First-principles data

- reaction Ta(Cp)* + H* → Ta* + CpH* on N-terminated ε-TaN(10-11): RPBE//rev-vdW-DF2 (remark: this method puts whole depositions too far uphill) reaction energy with each species adsorbed separately 2.41 eV